Calculated properties

* Hf (P6₃/mmc), bound vacancy–nitrogen pair, exposed to N₂ gas at 1 bar, equilibrium vacancy population, compound formation suppressed: RPBE on rescaled r2SCAN geometries (remark: not checked against measurements; a site further from the vacancy may bind it more; beyond the dilute limit, so only a formal value) log10 of the nitrogen solubility (atoms per host atom) at 100 °C 6.5, log10 of the nitrogen solubility (atoms per host atom) at 400 °C 2.0, log10 of the nitrogen solubility (atoms per host atom) at 800 °C 0.0
* Ni (Fm-3m), interstitial nitrogen, FM order, P_N₂ = 1 bar, formation of compound phases not considered: RPBE (remark: this method missed its lab check on heats of solution) log10 of the nitrogen solubility (atoms per host atom) at 100 °C -19.7, log10 of the nitrogen solubility (atoms per host atom) at 400 °C -13.0, log10 of the nitrogen solubility (atoms per host atom) at 800 °C -9.8
* Mo (Im-3m), bound vacancy–nitrogen pair, exposed to N₂ gas at 1 bar, equilibrium vacancy population, compound formation suppressed: r2SCAN+rVV10 on rescaled r2SCAN geometries (remark: not checked against measurements) log10 of the nitrogen solubility (atoms per host atom) at 100 °C -25.9, log10 of the nitrogen solubility (atoms per host atom) at 400 °C -16.0, log10 of the nitrogen solubility (atoms per host atom) at 800 °C -11.3
* CuAl2 (I4/mcm), interstitial N, under 1 bar each of NH3 and H2, if no compound forms: RPBE on rescaled r2SCAN geometries (remark: not checked against measurements; beyond the dilute limit, so only a formal value) log10 of the nitrogen solubility (atoms per host atom) at 100 °C 4.5, log10 of the nitrogen solubility (atoms per host atom) at 400 °C 2.8, log10 of the nitrogen solubility (atoms per host atom) at 800 °C 2.2
* nickel silicide Ni₃Si (Pm-3m), interstitial nitrogen, P_NH₃ = P_H₂ = 1 bar, solid solution only, compounds not considered: PBEsol on rescaled r2SCAN geometries (remark: not checked against measurements) log10 of the nitrogen solubility (atoms per host atom) at 100 °C -34.5, log10 of the nitrogen solubility (atoms per host atom) at 400 °C -19.0, log10 of the nitrogen solubility (atoms per host atom) at 800 °C -11.6
* Nb (Im-3m), interstitial nitrogen, at 1 bar N₂, assuming no compound formation: PBEsol on rescaled r2SCAN geometries (remark: the same calculation in r2SCAN missed its lab check on heats of solution; beyond the dilute limit, so only a formal value) log10 of the nitrogen solubility (atoms per host atom) at 100 °C 33.3, log10 of the nitrogen solubility (atoms per host atom) at 400 °C 16.7, log10 of the nitrogen solubility (atoms per host atom) at 800 °C 9.0
* Al (Fm-3m), bound vacancy–nitrogen pair, equilibrated vacancies, P_NH₃ = P_H₂ = 1 bar, provided no compound phase forms: r2SCAN meta-GGA (remark: not checked against measurements; a site further from the vacancy may bind it more) log10 of the nitrogen solubility (atoms per host atom) at 100 °C -6.0, log10 of the nitrogen solubility (atoms per host atom) at 400 °C -2.2
* Co (P6₃/mmc), interstitial nitrogen, FM, p(NH₃) = p(H₂) = 1 bar, compound formation neglected: r2SCAN on rescaled RPBE geometries (remark: the same calculation in RPBE missed its lab check on heats of solution; this functional tends to overestimate metals' moments) log10 of the nitrogen solubility (atoms per host atom) at 100 °C -17.7, log10 of the nitrogen solubility (atoms per host atom) at 400 °C -9.3, log10 of the nitrogen solubility (atoms per host atom) at 800 °C -5.2